Computed values

formula & space group & theory & surface energy [J/m2] \\
\hline
Cd3 In1 Sb1 Te3 (10-11) & #160 & r²SCAN+rVV10 & 0.45 \\